Simulation summary

[r2SCAN+rVV10] C6H14Cl2MnN2O4 [P2_1, no. 4]: magnetization M = 0.00 μ_B/atom
[r2SCAN+U] Am2TiO4 [I4/mmm, no. 139]: magnetization M = 2.00 μ_B/atom
[r2SCAN+U] La2CoSnO6 [P2_1/c, no. 14]: magnetization M = 0.00 μ_B/atom
[r2SCAN+U] TiTaV2O6 [P1, no. 1]: magnetization M = 0.00 μ_B/atom
[r2SCAN+U] ZnMnSiO5 [P-1]: magnetization M = 0.00 μ_B/atom
[DFT-r2SCAN] Zr2Co2Zn [P4/mbm, no. 127]: magnetization M = 0.00 μ_B/atom
[DFT-r2SCAN] LaY2Mg9 [R-3m, no. 166]: magnetization M = 0.00 μ_B/atom
[DFT-r2SCAN] Fe3Co5 [Im-3m, no. 229]: magnetization M = 2.28 μ_B/atom
[DFT-r2SCAN] V5Cr5P6 [Amm2, no. 38]: magnetization M = 0.61 μ_B/atom
[DFT-r2SCAN] Ba2Ag2NiO2Se2 [I4/mmm, no. 139]: magnetization M = 0.00 μ_B/atom
[DFT-r2SCAN] HfCrAs [P-62m, no. 189]: magnetization M = 0.83 μ_B/atom
[DFT-r2SCAN] NaBeVSe3 [Cmcm, no. 63]: magnetization M = 0.33 μ_B/atom
[DFT-r2SCAN] Mg6MnRh5 [Cmmm, no. 65]: magnetization M = 0.00 μ_B/atom
[r2SCAN+rVV10] Rb2CaUS4 [P2/m, no. 10]: magnetization M = 0.25 μ_B/atom
[DFT-r2SCAN] VMoCrMn [F-43m, no. 216]: magnetization M = 0.09 μ_B/atom
[r2SCAN+U+rVV10] MnZrF6·5H2O [C2]: magnetization M = 0.00 μ_B/atom
[DFT-r2SCAN] CeFe2Si2 [I4/mmm, no. 139]: magnetization M = 1.19 μ_B/atom
[DFT-r2SCAN] Fe6ZnAl [Amm2, no. 38]: magnetization M = 1.93 μ_B/atom
[DFT-r2SCAN] MoCrFe [R-3m, no. 166]: magnetization M = 0.46 μ_B/atom
[DFT-r2SCAN] CdIrF6 [R-3, no. 148]: magnetization M = 0.12 μ_B/atom
[DFT-r2SCAN] MnPd5 [P-62m, no. 189]: magnetization M = 0.93 μ_B/atom
[r2SCAN+U] NaPuMoO4(SeO4) [I-4, no. 82]: magnetization M = 0.42 μ_B/atom
[DFT-r2SCAN] YFeC [Imma, no. 74]: magnetization M = 0.00 μ_B/atom
[DFT-r2SCAN] NbMn4Pt [F-43m, no. 216]: magnetization M = 0.00 μ_B/atom
[DFT-r2SCAN] MgTiAl2 [P4/mmm, no. 123]: magnetization M = 0.00 μ_B/atom
[DFT-r2SCAN] LiSrRuF6 [P312, no. 149]: magnetization M = 0.11 μ_B/atom
[DFT-r2SCAN] MgNi5P [P4/mmm, no. 123]: magnetization M = 0.03 μ_B/atom
[DFT-r2SCAN] Zr4Fe3Rh [Pmmm, no. 47]: magnetization M = 0.29 μ_B/atom
[r2SCAN+rVV10] Eu3PbN [Pm-3m, no. 221]: magnetization M = 4.02 μ_B/atom
[DFT-r2SCAN] Ca2RhIr3 [R-3m, no. 166]: magnetization M = 0.00 μ_B/atom
[DFT-r2SCAN] VMnAl2 [F-43m, no. 216]: magnetization M = 0.07 μ_B/atom
[r2SCAN+rVV10] Ba2AsN2 [C2/m, no. 12]: magnetization M = 0.00 μ_B/atom